DFT results

| Crystal | Symmetry | Functional | Remark | Formation energy [eV per atom] |
|---|---|---|---|---|
| Nb2CuGe (niobium copper germanide) | P4/mmm | PBEsol | - | -0.19 |
| NbMoGe4 (niobium molybdenum germanide) | C2/m | LDA | doubtful: it includes the strain energy of another functional's geometry | -0.30 |
| NaInH4 (sodium indium hydride) | Cmcm | PBEsol+SOC | doubtful: it includes the strain energy of another functional's geometry | 0.02 |
| ScBi3Se4Te2 | Cm | r²SCAN+D3(BJ) | - | -0.71 |
| CrCu2FePd2Pt2 | C222 | PBEsol | not the ground state | -0.13 |
| Ir2Ni4In2BC | I4/mmm | HSE06 | - | -0.16 |
| NiGe2 (nickel germanide) | Fm-3m | RPA@r²SCAN | - | -0.07 |
| Ge5SSe2Te2 | R3m | LDA | doubtful: it includes the strain energy of another functional's geometry | -0.18 |
| Mg2AlBiO6 (magnesium aluminum bismuth oxide) | R3 | r²SCAN+D3(BJ)-ATM | doubtful: it includes the strain energy of another functional's geometry | -2.39 |
| Sn3Si5 (tin silicide) | R3m | r2SCAN | - | 0.16 |
| BaBi2Te4 (barium bismuth telluride) | R-3m | SCAN | doubtful: it includes the strain energy of another functional's geometry | -0.63 |
| Cd2SeTe4Zn3 | R3m | PET-OMAD-S+D3(BJ) (machine-learned potential) | - | -0.33 |
| YZrCu intermetallic | P4/nmm | HSE06 | - | -0.09 |
| CdHg2Cu2Te5 (cadmium mercury copper telluride) | R3m | SOGGA11 | - | -0.15 |
| Ga3N2P | I-4m2 | HSE06 | - | -0.32 |
| CuAl6Ge2 (copper aluminum germanide) | P-62m | PET-OMAD-S (machine-learned potential) | - | -0.01 |
| Sc2HfN2 (scandium hafnium nitride) | R-3m | LDA | - | -1.88 |
| BaCaNi2Sb4V2 | C222 | vdW-DF | doubtful: it includes the strain energy of another functional's geometry | -0.32 |
| H2La2SSeTe2 | Pm | RPA@r²SCAN | doubtful: it includes the strain energy of another functional's geometry | -1.16 |
| Y3PdZn3Si2 (yttrium palladium zinc silicide) | P-62m | PET-OMat-S (machine-learned potential) | - | -0.71 |
| AgYAl | P63/mmc | MACE-MPA-0 (machine-learned potential) | - | -0.41 |
| Pd2CuSn | I4/mmm | MACE-MPA-0 (machine-learned potential) | - | -0.41 |
| TaPt intermetallic | P4/nmm | HSE06 | - | -0.78 |
| LiAuH2 (lithium gold hydride) | R-3m | PBEsol+D3 | - | -0.32 |